Calculated properties

monoclinic HfO2 (space group P21/c), Cr on Hf's site, charge 0, spin 1, about C1 symmetry, nucleus: O with 1 Cr at 2.06 Å and 3 Hf at 2.17 to 2.26 Å, 2.06 Å from the atom with the most spin | DD-PBE0 on HSE06 geometries | isotropic hyperfine parameter a for ¹⁷O 1.14 MHz | A$_{dip}$(¹⁷O) (A∥ = A$_{iso}$ + 2A_dip) 2.16 MHz | ¹⁷O nuclear quadrupole coupling e²Qq/h -2.08 MHz | Voronoi spin population of the atom -0.013 electrons
low quartz (SiO$_2$), Si-site Ag, charge 0, spin 1/2, about C2 symmetry, nucleus: O with 1 Si at 1.65 Å and 1 Ag at 2.05 Å, with the most spin, mean of 2 alike | r2SCAN on HSE06 geometries (remark: HSE06, which gave the structure, may spread the hole too far; in a test radical the isotropic part was over 25% off the all-electron value) | isotropic hyperfine parameter a for ¹⁷O -41.5 MHz | A$_{dip}$(¹⁷O) (A∥ = A$_{iso}$ + 2A_dip) -64.9 MHz
monoclinic ZrO2 (space group P21/c), Mg on Zr's site, charge -1, spin 1/2, about C1 symmetry, nucleus: O with 1 Mg at 2.18 Å and 2 Zr at 2.20 to 2.25 Å, with the most spin | HSE06 (remark: this charge is never the stable one) | isotropic hyperfine parameter a for ¹⁷O -43.7 MHz | A$_{dip}$(¹⁷O) (A∥ = A$_{iso}$ + 2A_dip) -128 MHz | ¹⁷O nuclear quadrupole coupling e²Qq/h -15.3 MHz | asymmetry parameter η 0.08 | Voronoi spin population of the atom 0.883 electrons | s-orbital spin population in the atom's PAW sphere 0.012 electrons
alpha-Al$_2$O$_3$ (space group R$\bar{3}$c, rhombohedral), O-site C, charge 0, spin 1, about C2 symmetry, nucleus: O with 4 Al at 1.85 to 1.98 Å, 2.8 Å from the atom with the most spin, mean of 2 alike | PBEsol on HSE06 geometries | isotropic hyperfine parameter a for ¹⁷O -5.86 MHz | A$_{dip}$(¹⁷O) (A∥ = A$_{iso}$ + 2A_dip) -3.29 MHz | ¹⁷O nuclear quadrupole coupling e²Qq/h 2.15 MHz | Voronoi spin population of the atom 0.039 electrons